We ran ωB97X-D3(BJ) on gaseous ZrCl(NH2)3⁺ (doublet, cation of: triamidochlorozirconium) and found that its lowest Hirshfeld spin population on one amido ligand is 0.02 and its highest Hirshfeld spin population on one amido ligand is 0.89. We ran ωB97X-D3(BJ) on gaseous SiH(NH2)3⁺ (doublet, cation of: triaminosilane) and found that its lowest Hirshfeld spin population on one amido ligand is 0.01 and its highest Hirshfeld spin population on one amido ligand is 0.48. When gaseous NbO(NH2)3⁺ (doublet, cation of: triamidooxoniobium) is calculated with ωB97X-D3(BJ), the lowest Hirshfeld spin population on one amido ligand is 0.07 and the highest Hirshfeld spin population on one amido ligand is 0.89.